The neutral V_Ge defect (site 3 of 3) in IrGe2 (C2/m) (36 atoms/cell) was studied in r2SCAN meta-GGA, where its density of states within about 0.4 eV of the Fermi level equals 0.377 states/eV per atom.
The (100) surface of LaRhPdGa2 (P4/nmm) (4.3 Å film) was studied in r²SCAN+SOC, where its work function equals 2.71 eV.